Calculated properties

## Ru(10-10) with one Ru atom 0.7 Å below the surface replaced by Cl, structural relaxation displaces chlorine from the site
RPBE on rescaled rev-vdW-DF2 geometries results
remark: the same calculation in rev-vdW-DF2 missed its lab check on pure metals
incorporation energy of Cl in place of Ru (Cl supplied by gaseous HCl minus ½ H₂, displaced atom going to crystalline Ru): 0.25 eV
segregation energy relative to the equivalent site 4.6 Å below the surface (negative if this site is favored): -4.66 eV

## bare rutile SnO2(110), ordered monolayer of the thiol C4H10S (R-SH → RS* + H*, R = butyl, H* on a surface anion), 2.33 molecules per nm², 1 per cell
BEEF-vdW on rev-vdW-DF2 geometries results
remark: not checked against measurements; sensitive to the slab's thickness
energy of reaction per attached molecule starting from the unfunctionalised substrate and the gas (negative if downhill): -1.80 eV

## electron-induced dipolar dissociation of gaseous RuHCl into H⁻ and RuCl⁺
ωB97M-V//ωB97X-D3(BJ) results
remark: not checked against measurements; a ground state's spin is unsure
reaction threshold energy from thermochemistry at 0 K: 9.79 eV

## an O vacancy near the interface of amorphous Al2O3 on amorphous InGaZn4O7, 6.7 Å into the amorphous InGaZn4O7 from interface 2, total charge +1, reaction: H in the O vacancy → the vacancy + H on a nearby anion
HISS results
remark: one path at one site in one model; the products have a lower arrangement; not checked against measurements
reverse reaction barrier: 1.77 eV
ΔE = E_final − E_initial: -0.02 eV